According to PET-OMat-S (machine-learned potential), MoTi3Nb2N6 (space group P4/mmm) has an E_f of -1.21 eV/atom.
According to r²SCAN, 2H-SiC (space group P6_3mc) (remark: doubtful: it includes the strain energy of another functional's geometry) has an E − E(R3m) of 4.06 meV atom⁻¹.
According to PBEsol, Na3SbS4 (space group I-43m) (+2.25% shear strain between [001] and [110]) (remark: without LO-TO splitting) has a highest-frequency Γ mode without LO–TO splitting of 372 1/cm.
At the PBE level, CdZn2SSe2 (space group Cm) (uniaxially strained by +0.5% along [100]) shows a lattice parameter a of 13.63 angstrom, a length of lattice vector b of 4.062 angstrom, a lattice parameter c of 5.790 angstrom, a mass density of 4.954 g/cm^3, an average nearest-neighbour interatomic distance of 2.443 angstrom and a shortest Cd–neighbor distance in the first coordination shell of 2.568 angstrom.